## Co5MoPt6 (Immm, no. 71), (001) surface, 11.3 Å slab
DFT (PBEsol) results
vacuum work function: 5.2 eV

## AlMo, (100) film, ~8 Å thick
hybrid DFT (HSE06) results
vacuum work function: 4.1 eV

## PdPtScZr (F-43m, no. 216), (110) surface, 9.3 Å slab
hybrid DFT (HSE06) results
vacuum work function: 3.6 eV

## As2BaIrRu, (100) film, ~8 Å thick, outermost Ru replaced by Rh
DFT (LDA) results
vacuum work function: 3.8 eV

## CuMg5 (P-62m, no. 189), (10-10) surface, 18.4 Å slab
DFT (r2SCAN) results
vacuum work function: 3.4 eV

## Al5Ni (P4/mmm, no. 123), (110) surface, 9.9 Å slab
DFT (r2SCAN) results
vacuum work function: 4.4 eV

## Cu2La, (110) film, ~13 Å thick, outermost Cu replaced by Ag
hybrid DFT (HSE06) results
vacuum work function: 3.3 eV

## CuIrTi4 (P4/mmm, no. 123), (110) surface, 8.5 Å slab
hybrid DFT (HSE06) results
vacuum work function: 4.1 eV

## Ca4PdAg (P4/mcc), (110) surface, 10.4 Å film
HISS results
vacuum work function: 2.8 eV

## AgMg4Sc3 (P4/mmm, no. 123), (110) surface, 12.3 Å slab
HISS results
vacuum work function: 3.8 eV

## PS2Ti2 (R-3m, no. 166), sheet, layer count 2
vdW-DF3-opt2 results
vacuum work function: 5.8 eV

## N3RuTa2 (P-62m, no. 189), (10-10) surface, 8.9 Å slab
r²SCAN+SOC results
vacuum work function: 4.8 eV

## Pd3Ag (P63/mmc), (0001) surface, 4.6 Å film
DFT (PBEsol) results
vacuum work function: 5.2 eV

## gallium (Cmcm, no. 63), (010) surface, 12.0 Å slab
LDA+SOC results
vacuum work function: 4.5 eV
lab value: Ga (Cmce): work function 4.19 eV

## Nb6PdW (I4/mmm, no. 139), (100) surface, 4.6 Å slab
DFT (r2SCAN) results
vacuum work function: 4.3 eV

## Hf2CuSi4 (Cmcm), (001) surface, 9.1 Å film
HISS results
vacuum work function: 4.5 eV

## AgPt (P4/nmm, no. 129), (110) surface, 3.9 Å slab
DFT (r2SCAN) results
vacuum work function: 5.1 eV

## RuIr3 (Pm-3m), (111) surface, 11.0 Å film
r²SCAN+SOC results
vacuum work function: 5.4 eV

## IrPtZr4 (P4/mcc, no. 124), (101) surface, 4.2 Å slab
DFT (PBEsol) results
vacuum work function: 3.6 eV

## Ga2NiSc (Cmcm, no. 63), (001) surface, 12.8 Å slab
hybrid DFT (HSE06) results
vacuum work function: 4.2 eV

## Sc2RuCo (P4/mmm), (110) surface, 8.8 Å film
HISS results
vacuum work function: 3.9 eV

## V4Fe4Ir5 (I4/m), (100) surface, 14.1 Å film
DFT (PBEsol) results
remark: doubtful
vacuum work function: 4.5 eV

## Al4MgY, (100) film, t_film ≈ 9 Å, surface ∥ parent {11-20}_hex, Zn replacing the outermost Mg
DFT (r2SCAN) results
vacuum work function: 4.1 eV

## CaGa2In2 (I4/mmm, no. 139), (100) surface, 6.8 Å slab
HISS results
vacuum work function: 4.3 eV